Calculated properties

Q: What does DFT (r2SCAN) give for SrCaAu4 in Immm?
A: The DOS at the Fermi level is 0.29 per eV per atom.

Task: estimate the r2SCAN+rVV10 result for Sn4SbTeSe2 in P2/m.
Answer: DOS at the Fermi level 0.38 per eV per atom

Q: What does DFT (r2SCAN) give for Rh2HfAl in I4/mmm?
A: The DOS at the Fermi level is 0.27 per eV per atom.

Task: estimate the DFT (r2SCAN) result for BaRhSn in P4/nmm.
Answer: DOS at the Fermi level 0.86 per eV per atom

Q: What does r2SCAN+rVV10 give for La2PdAs in Cmcm?
A: The DOS at the Fermi level is 0.67 per eV per atom.

Q: What does DFT (r2SCAN) give for Au8Zn3Ga2 in Cmmm?
A: The DOS at the Fermi level is 0.28 per eV per atom.

Task: estimate the DFT (r2SCAN) result for La3Pd2Ga2 in Pbcm.
Answer: DOS at the Fermi level 0.58 per eV per atom

Q: What does DFT (r2SCAN) give for ScNi9Ge2 in P4/mmm?
A: The DOS at the Fermi level is 0.61 per eV per atom.

Q: What does DFT (r2SCAN) give for Ta7Ir6B8 in P6/m?
A: The DOS at the Fermi level is 0.34 per eV per atom.

Q: What does DFT (r2SCAN) give for LiCaHg in Cmcm?
A: The DOS at the Fermi level is 0.56 per eV per atom.

Q: What does DFT (r2SCAN) give for ScRu2Al10 in Cmcm?
A: The DOS at the Fermi level is 0.29 per eV per atom.

Task: estimate the r2SCAN+rVV10 result for Ba2SnGeTe5 in Cmc21.
Answer: DOS at the Fermi level 0.18 per eV per atom

Task: estimate the DFT (r2SCAN) result for CrRh5As in P4/mmm.
Answer: DOS at the Fermi level 0.79 per eV per atom

Q: What does DFT (r2SCAN) give for RuCuAl2 in P4/mmm?
A: The DOS at the Fermi level is 0.30 per eV per atom.

Task: estimate the DFT (r2SCAN) result for CaGa3 in P63/mmc.
Answer: DOS at the Fermi level 0.51 per eV per atom

Q: What does DFT (r2SCAN) give for Nb3Ir2Pd in P4/mmm?
A: The DOS at the Fermi level is 0.79 per eV per atom.

Q: What does DFT (r2SCAN) give for ZrNi2Ga2 in P4/nmm?
A: The DOS at the Fermi level is 0.59 per eV per atom.

Task: estimate the DFT (r2SCAN) result for Hf5Ru4In in P4/mmm.
Answer: DOS at the Fermi level 0.34 per eV per atom

Q: What does DFT (r2SCAN) give for MgNiGe in I4/mmm?
A: The DOS at the Fermi level is 0.55 per eV per atom.

Task: estimate the DFT (r2SCAN) result for Ca2Pt6SiB in R-3m.
Answer: DOS at the Fermi level 0.22 per eV per atom

Task: estimate the DFT (r2SCAN) result for KSrF4 in I41/amd.
Answer: DOS at the Fermi level 0.22 per eV per atom

Q: What does r2SCAN+rVV10 give for Sn3AsSe2 in I4/mmm?
A: The DOS at the Fermi level is 0.30 per eV per atom.

Task: estimate the DFT (r2SCAN) result for tetragonal lanthanum dicarbide in I4/mmm.
Answer: DOS at the Fermi level 0.33 per eV per atom

Q: What does r2SCAN+rVV10 give for LaPt4Bi12 in Im-3?
A: The DOS at the Fermi level is 0.58 per eV per atom.